Simulation summary

wurtzite AlN with Zn on 16.7% of the cation sites and Ge on 16.7% of the cation sites, stress-free, one quasi-random Al32Zn8Ge8N48 cell, single domain | LDA (remark: the same calculation in r2SCAN+rVV10 missed its lab check) | piezoelectric charge constant d33: 4.4 pm/V | piezoelectric charge constant d31: -2.1 pm/V | piezoelectric charge constant d15: -3.7 pm/V | d33,f of a substrate-clamped film along the c axis: 3.25 pm/V
polar o-Hf0.5Zr0.5O2 with 12.5% of the cations replaced by Sc and 3.12% of the O sites left vacant as compensation, stress-free, one quasi-random Hf14Zr14Sc4O62 cell, single domain, axis 1 the long one and 3 along the polarization as counted from fluorite | LDA (remark: not checked against measurements; the polar phase is strongly distorted; functionals disagree widely) | piezoelectric charge constant d33: -0.2 pm/V | d33,f of a substrate-clamped film along the c axis: -0.26 pm/V
C-alloyed polar Pca2₁ HfO2 with C on 3.12% of cation sites, stress-free, one quasi-random Hf31CO64 cell, single domain, axis 1 the long one and 3 along the polarization as counted from fluorite | LDA (remark: not checked against measurements) | piezoelectric charge constant d33: -1.7 pm/V | piezoelectric charge constant d31: -1.5 pm/V | piezoelectric charge constant d32: -1.8 pm/V | piezoelectric charge constant d15: -1.6 pm/V | piezoelectric charge constant d24: 6.8 pm/V | d33,f of a substrate-clamped film along the c axis: -2.86 pm/V
wurtzite ZnO in which Na replaces 4.17% of the cations and 2.08% of the O sites are left vacant for charge compensation, stress-free, one quasi-random Zn46Na2O47 cell, single domain | LDA (remark: the same calculation in r2SCAN+rVV10 missed its lab check) | piezoelectric charge constant d33: 13.2 pm/V | piezoelectric charge constant d31: -6.5 pm/V | piezoelectric charge constant d15: -14.8 pm/V | d33,f of a substrate-clamped film along the c axis: 6.22 pm/V
polar o-ZrO2 with 6.25% of the cations replaced by Pr and 1.56% of the O sites left vacant as compensation, stress-free, one quasi-random Zr30Pr2O63 cell, single domain, axis 1 the long one and 3 along the polarization as counted from fluorite | r2SCAN+rVV10 (remark: not checked against measurements) | piezoelectric charge constant d33: -3.2 pm/V | piezoelectric charge constant d31: -2.2 pm/V | piezoelectric charge constant d32: -3.6 pm/V | piezoelectric charge constant d15: -3.4 pm/V | piezoelectric charge constant d24: 8.5 pm/V | d33,f of a substrate-clamped film along the c axis: -5.05 pm/V
polar o-Hf0.5Zr0.5O2 with 6.25% of the cations replaced by Pb and 3.12% of the O sites left vacant as compensation, stress-free, one quasi-random Hf15Zr15Pb2O62 cell, single domain, axis 1 the long one and 3 along the polarization as counted from fluorite | PBEsol (remark: not checked against measurements) | piezoelectric charge constant d33: -2.0 pm/V | piezoelectric charge constant d31: -2.7 pm/V | piezoelectric charge constant d32: -3.5 pm/V | piezoelectric charge constant d15: -2.8 pm/V | piezoelectric charge constant d24: 8.1 pm/V | d33,f of a substrate-clamped film along the c axis: -3.97 pm/V
polar orthorhombic (Pca21) HfO2 with Gd on 6.25% of the cation sites and Nb on 6.25% of the cation sites, stress-free, one quasi-random Hf28Gd2Nb2O64 cell, single domain, axis 1 the long one and 3 along the polarization as counted from fluorite | r2SCAN (remark: not checked against measurements) | piezoelectric charge constant d33: -1.8 pm/V | piezoelectric charge constant d31: -4.6 pm/V | piezoelectric charge constant d32: -1.8 pm/V | piezoelectric charge constant d15: -3.6 pm/V | piezoelectric charge constant d24: 7.7 pm/V | d33,f of a substrate-clamped film along the c axis: -3.59 pm/V
polar orthorhombic (Pca2_1) HfO2, Gd on 12.5% of cation sites, Ti on 6.25% of cation sites, compensating O vacancies on 3.12% of O sites, stress-free, one quasi-random Hf26Gd4Ti2O62 cell, single domain, axis 1 the long one and 3 along the polarization as counted from fluorite | PBEsol (remark: not checked against measurements; the polar phase is strongly distorted) | piezoelectric charge constant d33: -1.2 pm/V | piezoelectric charge constant d31: -1.0 pm/V | piezoelectric charge constant d32: -0.7 pm/V | piezoelectric charge constant d15: 0.7 pm/V | piezoelectric charge constant d24: 9.5 pm/V | d33,f of a substrate-clamped film along the c axis: -1.72 pm/V
polar orthorhombic (Pca21) ZrO2 with Se on 6.25% of the anion sites, stress-free, Zr32O60Se4 cell, single domain, axis 1 the long one and 3 along the polarization as counted from fluorite | r2SCAN+rVV10 (remark: not checked against measurements) | piezoelectric charge constant d33: -6.4 pm/V | piezoelectric charge constant d31: -1.6 pm/V | piezoelectric charge constant d32: -0.9 pm/V | piezoelectric charge constant d15: -1.7 pm/V | piezoelectric charge constant d24: 5.9 pm/V | d33,f of a substrate-clamped film along the c axis: -7.42 pm/V
GaN (wurtzite), Zn content 12.5% and Hf content 12.5% of cation sites, stress-free, one quasi-random Ga36Zn6Hf6N48 cell, single domain | PBEsol (remark: the same calculation in r2SCAN+rVV10 missed its lab check) | piezoelectric charge constant d33: 7.8 pm/V | piezoelectric charge constant d31: -3.3 pm/V | piezoelectric charge constant d15: -3.4 pm/V | d33,f of a substrate-clamped film along the c axis: 5.19 pm/V
wurtzite Al0.75Sc0.25N with Y on 12.5% of the cation sites, stress-free, one quasi-random Al30Sc12Y6N48 cell, single domain | r2SCAN+rVV10 (remark: this method missed its lab check) | piezoelectric charge constant d33: 23.8 pm/V | piezoelectric charge constant d31: -9.0 pm/V | piezoelectric charge constant d15: -3.0 pm/V | d33,f of a substrate-clamped film along the c axis: 12.56 pm/V
polar orthorhombic (Pca21) Hf0.5Zr0.5O2 with La on 6.25% of the cation sites and F on 3.12% of the anion sites, stress-free, one quasi-random Hf15Zr15La2O62F2 cell, single domain, axis 1 the long one and 3 along the polarization as counted from fluorite | LDA (remark: not checked against measurements) | piezoelectric charge constant d33: -3.3 pm/V | piezoelectric charge constant d31: -1.4 pm/V | piezoelectric charge constant d32: -1.6 pm/V | piezoelectric charge constant d15: -1.8 pm/V | piezoelectric charge constant d24: 9.5 pm/V | d33,f of a substrate-clamped film along the c axis: -4.44 pm/V